When a surface Hf atom (bonded to 3 O and 4 F, and to N of the adsorbate; 2.6 Å below the adsorbate-free surface's top heavy atom) beside intact adsorbed SiMe2(NMe2)2 on am-HfO2 with a surface F concentration of 6.7 at./nm² (coverage = 0.84/nm2) is calculated with HSE06 ΔSCF on r²SCAN+rVV10 geometries (remark: its lab check passed, but had no case like this; one small patch, and a learned potential made the glass; the surface is metastable, as it has a lower form; its calibration, in a metal, may not carry over; less sure for a transition metal in a compound), the EB(Hf 4f7/2) (adsorbate-free surface E_vac = 0, calibrated to one experimental line) is 22.75 eV.